First-principles data

According to EAM (force field), Fe4Co3Pt (P4/mmm, no. 123) (remark: doubtful: it relaxed to a cell whose proportions differ from the given one's by over 8%) has an elastic constant C44 of 134.2 GPa.
At the GGA-PBE level, Y2GeSiO7 (C2/m, no. 12) (remark: doubtful) shows a reciprocal of the direction-averaged inverse hole effective mass of 2.931 m_e.